Calculated properties

| crystal | symmetry | system | functional | remark | E_f [eV] |
|---|---|---|---|---|---|
| TiAlTa₂C₄ | P2/m | neutral antisite Ti on the Al sublattice (Ti_{Al}), relative to the pure elements, supercell of 32 atoms | GGA-PBEsol | doubtful | -2.8 |
| CsBiO₂ | C2/c | neutral O vacancy (V_{O}), relative to the pure elements, supercell of 32 atoms | MACE-MPA-0 (machine-learned potential) | - | 3.1 |
| Ta6NbWC8 | Immm | neutral Ta vacancy (site 3 of 3), 32-atom cell, from the pure elements | PET-OMat-S (machine-learned potential) | - | 3.5 |
| ZrAu₃ | Pmmn | neutral interstitial Au (Auᵢ), supercell size: 32 atoms, chemical potential limit: Zr-rich | r²SCAN | - | 4.6 |